We ran DFT (LDA) on monoclinic Pb₂SnI₆ in C2/m, No. 12 and found that its lowest optical phonon at the zone centre (negative if imaginary) is 19.16 cm⁻¹. We ran HSEsol on monoclinic Ba₂V₃O₉ in P2₁, No. 4 (+2.25% strain along the [001] axis, no transverse cell relaxation) and found that its largest spin moment on one atom is 0.773 μB. We ran hybrid DFT (HSE06) on hexagonal MoPd₃ in P6₃/mmc, No. 194 and found that its density of states within about 0.2 eV of the Fermi level is 0.631 states/eV per atom, its shear modulus (Hill average) is 84.31 GPa, its Young's modulus (Hill average) is 225.3 GPa, its elastic constant C11 is 361.6 GPa, its elastic constant C12 is 197.6 GPa and its elastic constant C13 is 137.6 GPa. We ran DD-RSH-CAM on KZnP in P63/mmc (on the lattice of RbZnP) and found that its calculated smallest direct gap is 1.410 eV. When LaInAlGe2 in P3m1 is calculated with DFT-PBEsol, the formation energy is -0.41 eV/atom. We ran DFT-PBEsol on PdPt3Al8 in Pm-3m and found that its transverse speed of sound in a polycrystal is 2.105 km/s and its elastic Debye temperature is 275.2 K. We ran HISS on hexagonal NiSn in P6₃/mmc, No. 194 and found that its lowest optical phonon at the zone centre (negative if imaginary) is 136.6 cm⁻¹. When tetragonal SrGa₄ in I4/mmm, No. 139 is calculated with rev-vdW-DF2, the density of states within about 0.2 eV of the Fermi level is 0.211 states/eV per atom. We ran DFT (r2SCAN) on tetragonal RuCu₈ in I4/mmm, No. 139 (at 9 GPa) and found that its change in volume is -4.455 %. When AgSF6 in Fm-3m is calculated with rSCAN (remark: doubtful: it includes the strain energy of another functional's geometry), the formation energy is -1.43 eV/atom. When tetragonal PbSiGe₆ in I4̄, No. 82 (+3% biaxial strain parallel to (001), zero out-of-plane strain) is calculated with r2SCAN+SOC, the calculated band gap is 0.00 eV. When SrMgZn in P4/nmm is calculated with rev-vdW-DF2, the formation energy is -0.20 eV/atom.